crystal  symmetry  case  method  remark  highest Γ-point phonon frequency [cm⁻¹]
CdAl5  Pmma  -  PET-OMat-S (machine-learned potential)  without LO-TO splitting  277
In4Ir2Mn  R-3m  -  MACE-MPA-0 (machine-learned potential)  not the ground state; without LO-TO splitting  168
Nb3Mn5Co3Zn  P3m1  -  GGA-PBEsol  without LO-TO splitting  368
Ga4Mn3PdY2  P-4m2  -  PET-OMat-S (machine-learned potential)  without LO-TO splitting  257
YLaNa2S4  P2/m  -  SevenNet-0 (machine-learned potential)  without LO-TO splitting  261
RhYC  P42/mmc  -  HSE12s  without LO-TO splitting  810
AlVCl4I2  C2/m  -  rVV10  without LO-TO splitting  387
C8H6I4  P-1  at 3 gigapascals  r²SCAN+D3(BJ)  without LO-TO splitting  3193
HfZrSnS3Se3  Cm  -  PET-OMAD-S+D3(BJ) (machine-learned potential)  without LO-TO splitting  317
Cd5HgS4Se2  P3m1  -  Stillinger-Weber (force field)  without LO-TO splitting  374
Al5Ga3N7Sb  P3m1  -  PET-MAD-S 1.6 (machine-learned potential)  without LO-TO splitting  823
Ni3CoSn3  Cm  -  MACE-MPA-0 (machine-learned potential)  without LO-TO splitting  255
Zn3BeS3Se  Cm  -  r2SCAN meta-GGA  without LO-TO splitting  517
CdSb2  Pa-3  -  GGA-PBEsol  without LO-TO splitting  150
Al3PtCo2  P4/mmm  -  SevenNet-l3i5 (machine-learned potential)  without LO-TO splitting  364
AlCdCuO3  Cm  -  SevenNet-l3i5 (machine-learned potential)  without LO-TO splitting  710
Zn3Au4La  P4/mmm  -  PET-OMat-S (machine-learned potential)  without LO-TO splitting  210
AuLi3S2  R32  -  MACE-MPA-0 (machine-learned potential)  without LO-TO splitting  520
Sr5S4Se  C2/m  -  MACE-MPA-0 (machine-learned potential)  without LO-TO splitting  221
CuBiBaS3  Cmcm  -  MACE-MPA-0 (machine-learned potential)  without LO-TO splitting  291
Zr2N2BrI  Pmm2  -  rev-vdW-DF2  without LO-TO splitting  633
NaVBr6  F-43m  -  PET-OMat-S (machine-learned potential)  without LO-TO splitting  207
NbGaBa2O6  Fm-3m  -  GGA-PBEsol  without LO-TO splitting  767
AgZnGa2  Cmcm  -  HSE06 hybrid DFT  without LO-TO splitting  199